Computed values

Compound; System; Theory; Remark; Result
amorphous indium-zinc oxide (1:1 In:Zn); "H atom (neighbours Zn at 1.70 Å (which has 5 O), In at 2.07 Å (4 O), In at 2.43 Å (5 O); nearest O at 2.40 and 2.41 Å) with the most spin in its sphere at interstitial H (charge 0; as H on metal; nearest metals Zn at 1.7 Å, In at 2.1 Å, In at 2.4 Å, In at 3.0 Å and In at 3.3 Å)"; r²SCAN; "a learned potential made the glass; the structure isn't a minimum in HSE06; this form is never the stable one in HSE06"; net s spin on the atom (in its PAW sphere) 0.158 electrons
the gas-phase dissociative electron attachment e⁻ + CF3SH → CF2SH⁻ + F; parent molecule: trifluoromethanethiol; PBE0-D3(BJ)//ωB97X-D3(BJ); not checked against measurements; thermochemical threshold energy at 0 K 3.72 eV
nitrogen substituting for oxygen in amorphous indium gallium zinc oxide (In:Ga:Zn = 4:2:3); mean across sites; HISS; "a learned potential made the glass; not checked against measurements, and a related check on crystals missed"; "transition level below conduction band (+1/-1) 1.15 eV; transition level above valence band (+1/-1) 1.98 eV"
adlayer of TiCp on Si-terminated TiSi(210) (axes b < c < a); 1.95 nm² surface supercell; optB88-vdW//rev-vdW-DF2; not checked against measurements; "mean formation energy per adsorbate (0.5 per nm², against Ti(s), CH4(g) and H2(g)) 4.20 eV; mean formation energy per adsorbate (1.0 per nm², against Ti(s), CH4(g) and H2(g)) 4.14 eV; mean formation energy per adsorbate (1.5 per nm², against Ti(s), CH4(g) and H2(g)) 4.15 eV; mean formation energy per adsorbate (2.1 per nm², against Ti(s), CH4(g) and H2(g)) 4.15 eV; mean formation energy per adsorbate (2.6 per nm², against Ti(s), CH4(g) and H2(g)) 4.14 eV; mean formation energy per adsorbate (3.1 per nm², against Ti(s), CH4(g) and H2(g)) 4.13 eV"
gaseous WO⁻; quartet, anion of: tungsten monoxide; ωB97X-D3(BJ); -; "Hirshfeld charge on the W atom -0.54 e; Hirshfeld charge on the O atom -0.46 e; Hirshfeld spin population on the W atom 2.98; Hirshfeld spin population on the O atom 0.02"
an isolated pair of neutral N and Pb atoms; lowest electronic state found, positive if the Pb end is positive; scalar-relativistic r2SCAN; -; "dipole moment (0.5 Å apart) 3.46 D; dipole moment (0.6 Å apart) 3.42 D; dipole moment (0.7 Å apart) 3.53 D; dipole moment (0.8 Å apart) -0.86 D; dipole moment (0.9 Å apart) -0.75 D; dipole moment (1 Å apart) -2.70 D"
loss of one I from SiI₂OC(CH₃)(CHC(CH₃)(O))* to form SiIOC(CH₃)(CHC(CH₃)(O))* and I* on Si-terminated CoSi₂(111); -; RPBE//rev-vdW-DF2; -; activation barrier from the adsorbed reactant 0.09 eV
third transition state in the aqueous cleavage of the Sn-O bond of Sn(OH)3-OSn(OH)3 (a cluster model of SnO2) by HO2⁻ (keeping its O-O bond); "3 further explicit waters, etchant at 1 mol/L, a path on which the metal first binds the new group; at this point: Sn-O breaks"; B3LYP-D4/C-PCM; -; "Sn-O distance (bond to the leaving group) 3.368 Å; magnitude of the imaginary frequency 46 cm-1"
Ag_2 cluster on the clean ZrN(100) surface; before reaction with the surface; r2SCAN+rVV10; "this method missed its lab check; the program warned about an electronic state"; energy of the heaped or upright form less the flat-lying form 0.86 eV
sulfur substituting for silicon at the B20 CoSi(001)–O-terminated α-quartz SiO₂(0001) coincidence interface; Si-site substitutional solute 1.2 Å off the interface plane, 1 solute per 1.54 nm², 8:7 surface-cell ratio, 0° in-plane rotation, SiO₂ under 2.9% and 1.8% strain; r²SCAN; "not checked against measurements; an idealized interface, with no sites tried inside the SiO2; the partner has distorted; the host has moments that may be an artifact; the interface was relaxed in a higher electronic state"; segregation energy from a substitutional site in bulk CoSi (negative if bound) -2.27 eV
ZnO in the NaCl (B1) structure containing 16.7% strontium on the metal sites; cell and ions relaxed to zero stress, single Zn₄₀Sr₈O₄₈ SQS cell; r2SCAN+rVV10; not checked against measurements; lattice constant a 4.466 Å
hydroxylated monoclinic ZrO₂(1̄11), with 4.5 bridging OH per nm², after replacing 1.5 OH per nm² by F; reaction OH(surface) + 1/2 F2(g) → F(surface) + 1/2 O2(g) + 1/2 H2(g), surface unit cell of 1.33 nm²; HSE06//r2SCAN+rVV10; not checked against measurements; mean reaction energy (from zero up to this coverage) -0.86 eV